Simulation summary

Crystal & Space group & Functional & Result & experiment \\
\hline
B$_4$Fe$_2$Mo & Immm & r2SCAN & bulk modulus 261 GPa & - \\
CCaFSb & C2/m & r2SCAN & theoretical density 4.10 g cm⁻³; energy relative to competing phases 247 meV per atom; cohesion energy 4.90 eV atom⁻¹; D(E$_F$) 0.07 per eV per atom & - \\
O$_{10}$Rh$_3$V$_2$ & P4$_2$/mnm & r2SCAN & cell volume per atom 10.1 Å³/atom & - \\
AlMn$_6$Rh & Amm2 & r2SCAN & theoretical density 6.67 g cm⁻³; energy relative to competing phases 64 meV per atom; cohesion energy 3.78 eV atom⁻¹; D(E$_F$) 0.48 per eV per atom & - \\
Au$_2$O$_5$PtZr & Pm & r2SCAN & theoretical density 9.82 g cm⁻³; energy relative to competing phases 83 meV per atom; cohesion energy 5.00 eV atom⁻¹; D(E$_F$) 0.13 per eV per atom & - \\
K$_2$O & Fd$\bar{3}$m & r2SCAN & formation enthalpy -1.05 eV atom⁻¹ & K2O (Fm-3m): formation enthalpy = -361.5 kJ/mol (298 K) \\
CoS$_6$Zr$_3$ & Cm & r2SCAN & cell volume per atom 20.6 Å³/atom & - \\
paolovite (Pd$_2$Sn) & - & r2SCAN & formation enthalpy -0.53 eV atom⁻¹ & - \\